DFT results

aqueous-phase [Pb(NO₃)(H₂O)₄]+, roughly square pyramidal, singlet, ligand bound by 1 O; ligand, in any protonation state: nitrate
functional: B3LYP-D4/C-PCM with no outer waters
d(Pb–O_ligand): 2.593 Å
d_min(Pb–OH2): 2.582 Å
maximum Pb–O(water) bond length: 2.607 Å